r²SCAN+rVV10 run on POF3 in P-3m1 finished: calculated band gap Eg = 6.8 eV